DFT results

| crystal | system | functional | distance between the film's outermost nuclei other than H [Å] | shortest distance between two atoms other than H [Å] |
|---|---|---|---|---|
| (0001) 4H-germanium surface | hydrogen-terminated film, 13.2 Å thick | GGA-PBEsol | 10.58 | 2.447 |